Simulation summary

Within optB88-vdW//rev-vdW-DF2, loss of one F atom from adsorbed SiCl2F to the surface, forming SiCl2* and F*, on Si-terminated WSi2(112) in the tetragonal phase (remark: not checked against measurements) is found to have a reaction energy relative to isolated adsorbed species, without coadsorbate interactions of -0.21 eV.
Within RPBE//rev-vdW-DF2, the reaction Mo(N(CH3)2)2* + H* → Mo(N(CH3)2)* + HN(CH3)2* on Mo(110) (remark: this method puts whole depositions too far uphill) is found to have a reaction energy relative to isolated adsorbed species, without coadsorbate interactions of 1.08 eV.
The reaction N-H* + MoCl5 → N-MoCl4* + HCl at a full inhibitor layer of butanoic acid (bound by nPrCOOH + NH2* → C4H7O2* + NH3; 4.3 per nm²), less one molecule per cell, on amorphous Si3N4 with 4.3 NH2 and 4.3 NH per nm² (1.16 nm² cell) was studied in optB88-vdW//r²SCAN+rVV10 (remark: not checked against measurements; its edge-sharing tetrahedra may be unusually reactive; one patch of a glass that a learned potential made; the separated products may be too high; the slab has a lower form), where its reaction energy to the fully separated products, referenced to the separated reactants equals 0.76 eV.
decomposition of adsorbed CH3N(CH)CH to adsorbed CH3NCH and adsorbed CH on the Ni(111) surface was studied in rev-vdW-DF2 (remark: not checked against measurements), where its reaction energy relative to isolated adsorbed species, without coadsorbate interactions equals -0.52 eV.
Co(PF3)* → Co* + PF3* on the Si-terminated (111) surface of CoSi2 was studied in r²SCAN+rVV10//rev-vdW-DF2 (remark: this method puts whole depositions too far uphill), where its reaction energy relative to isolated adsorbed species, without coadsorbate interactions equals 0.17 eV.
the reaction Al(CH3CH(CH3)O)(C2H5)2* → Al(CH3CH(CH3)O)(C2H5)* + C2H5* on Al-terminated γ-TiAl(110) was studied in r²SCAN+rVV10//rev-vdW-DF2 (remark: this method puts whole depositions too far uphill; the slab's lower magnetic state isn't used), where its reaction energy relative to isolated adsorbed species, without coadsorbate interactions equals 0.04 eV.
cyclo[C(CHCH)CHCHCHCHCH]* + O* → cyclo[C(CHC)CHCHCHCHCH]* + OH* on Ru(10-11) was studied in rev-vdW-DF2 (remark: not checked against measurements), where its reaction energy relative to isolated adsorbed species, without coadsorbate interactions equals 0.17 eV.
Within optB88-vdW//r²SCAN+rVV10, the reaction [Cl]* + Ru(EtCp)2 → EtCp* + [Cl]Ru(EtCp) (Ru(EtCp)2 = bis(ethylcyclopentadienyl)ruthenium) at a full inhibitor layer of chlorotrimethylsilane (bound by SiMe3Cl → SiC3H9* + Cl*; 2.2 per nm²) on pristine TiN(100) (1.78 nm² supercell) (remark: not checked against measurements; the reference layer relaxed to a lower form) is found to have a reaction energy to the fully separated products, referenced to the separated reactants of 3.69 eV.
H transfer to the surface, AlH2(N(CH3)3)* → AlH(N(CH3)3)* + H*, on Al/Ni-terminated NiAl(110) was studied in RPBE//rev-vdW-DF2 (remark: this method puts whole depositions too far uphill), where its reaction energy relative to isolated adsorbed species, without coadsorbate interactions equals -0.03 eV.
The reaction Si2H6(g) → Si2H5* + H* (dissociative adsorption; Si2H5 goes to the Ge atom and H to the Si atom) at neighbouring atoms of two dimers in one row (bare Si and bare Ge) on adsorbate-free Si(001)-(2×1) (2.36 nm² surface cell) was studied in HSE06-D3(BJ)//r²SCAN+rVV10 (remark: not checked against measurements; a state with two lone dangling bonds may have a lower, spin-polarized form), where its E(product) − E(separated reactants) equals -2.19 eV.
Within rev-vdW-DF2, the reaction (MeCp)* + O* → cyclo[C(CH2)CHCHCHCH]* + OH* on Pt(111) (remark: not checked against measurements) is found to have a reaction energy relative to isolated adsorbed species, without coadsorbate interactions of -0.30 eV.
the reaction cyclo[CCCHCHCH]* → CCHCHCHC* on Si-terminated C49-TiSi2(021) (axes a < c < b) was studied in r²SCAN+rVV10//rev-vdW-DF2 (remark: not checked against measurements), where its reaction energy relative to isolated adsorbed species, without coadsorbate interactions equals 0.32 eV.
Within RPBE//rev-vdW-DF2, the reaction P2* → 2 P* on Ru/Si-terminated CsCl-type RuSi(110) (remark: not checked against measurements) is found to have a reaction energy relative to isolated adsorbed species, without coadsorbate interactions of 0.18 eV.
Al(CH3)* + H* → Al* + CH4* on Al/Ir-terminated IrAl(110) was studied in r²SCAN+rVV10//rev-vdW-DF2 (remark: this method puts whole depositions too far uphill), where its reaction energy relative to isolated adsorbed species, without coadsorbate interactions equals 1.11 eV.
Within rev-vdW-DF2, the reaction 2 NH2* → NH3* + NH* on Hf/N-terminated HfN(100) (remark: not checked against measurements; the program warned about an electronic state) is found to have a reaction energy relative to isolated adsorbed species, without coadsorbate interactions of 1.08 eV.
The reaction Si-H* + MoO2Cl2 → Si-Cl* + MoHO2Cl on 4H-SiC(0001) surface with each outermost Si atom capped by a single H (0.98 nm² supercell) was studied in HSE06-D3(BJ)//r²SCAN+rVV10 (remark: not checked against measurements; on the hexagonally stacked one of this polytype's two terraces), where its reaction energy to the adsorbed products, relative to the separated reactants equals -0.17 eV, its reaction energy to the fully separated products, referenced to the separated reactants equals 0.25 eV and its energy cost of desorbing the volatile by-product equals 0.42 eV.
Within optB88-vdW//rev-vdW-DF2, the elementary step CHCHO* + * → CHCO* + H* on Rh(211) (remark: not checked against measurements) is found to have a reaction energy relative to isolated adsorbed species, without coadsorbate interactions of -0.46 eV.
Within r²SCAN+rVV10//rev-vdW-DF2, the reaction Ta(CH3)3Cl2* + H* → Ta(CH3)3Cl* + HCl* on Al-terminated Al3Ta(110) (remark: this method puts whole depositions too far uphill; an adsorbed state has a lower form, perhaps behind a barrier) is found to have a reaction energy relative to isolated adsorbed species, without coadsorbate interactions of -0.51 eV.
the reaction CH2C(N)CH2O* → CH2C(CH2)N* + O* on Cu(111) was studied in optB88-vdW//rev-vdW-DF2 (remark: not checked against measurements), where its reaction energy relative to isolated adsorbed species, without coadsorbate interactions equals 0.51 eV.
Within RPBE//rev-vdW-DF2, the reaction HF* → F* + H* on Ir(111) (remark: not checked against measurements) is found to have a reaction energy relative to isolated adsorbed species, without coadsorbate interactions of 0.15 eV.
Within ωB97M-V//r²SCAN+rVV10, the reaction O-[C3H9Si]* + MoOF4 → O-MoOF3* + [C3H9Si]F at a full inhibitor layer of (dimethylamino)trimethylsilane (bound by SiMe3(NMe2) + H* → SiC3H9* + C2H7N; 2.8 per nm²) on amorphous SiO2 surface with an OH density of 4.1 nm⁻² (1.45 nm² supercell) (remark: not checked against measurements; one patch of a glass that a learned potential made; the slab has a lower form) is found to have a reaction energy to the adsorbed products, relative to the separated reactants of -0.90 eV.
The reaction CH3S* → CH3* + S* at a full inhibitor layer of methanethiol (bound by MeSH → CH3S* + ½ H2; 8.1 per nm²) on clean W(110) (1.48 nm² supercell) was studied in optB88-vdW//r²SCAN+rVV10 (remark: r2SCAN+rVV10 missed its lab check on layers' densities and losses; other bonds change too; the products may lie far above their lowest places), where its ΔE_rxn (adsorbed products) equals 0.24 eV.
Within RPBE//rev-vdW-DF2, the reaction MoO(NH2)Cl* + H* → MoO(NH2)* + HCl* on Mo/N-terminated β-Mo2N(001) (remark: this method puts whole depositions too far uphill) is found to have a reaction energy relative to isolated adsorbed species, without coadsorbate interactions of 1.60 eV.
Within r²SCAN+rVV10, the reaction HfCl4 → HfCl3* + Cl* at a full inhibitor layer of aniline (bound by aniline + OH* → C6H6N* + H2O; 3.8 per nm²) on disordered RuO2 on Ru(0001) with an OH density of 3.8 nm⁻² (ruthenium native-oxide model) (1.57 nm² supercell) (remark: not checked against measurements; its electronic state is in doubt; one patch of a glass that a learned potential made; other bonds change too) is found to have a reaction energy to the adsorbed products, relative to the separated reactants of -0.80 eV.